{"formula": "C5GeSi6", "sg": "Cm", "xc": "PBEsol", "lattice constant a [Å]": 14.18, "lattice constant b [Å]": 3.122, "lattice constant c [Å]": 6.490, "density [g/cm³]": 3.576, "mean distance to the nearest neighbour [Å]": 1.925, "β of the conventional cell [°]": 103.2}
{"formula": "Ni3Pb2", "sg": "R-3m", "xc": "EAM (force field)", "volume [Å³ per atom]": 18.6}
{"formula": "hexagonal Na3Sb", "xc": "HSE06", "calculated smallest direct gap [eV]": 0.988, "measured": "band gap = 1.1 eV (hexagonal, Na3As type, n-type)"}
{"formula": "phase III KNO3", "case": "+1% uniaxial strain along [1-100]", "xc": "PBE", "energy relative to the unstrained cell [meV/atom]": 0.056, "uniaxial stress, positive in tension [GPa]": 0.248}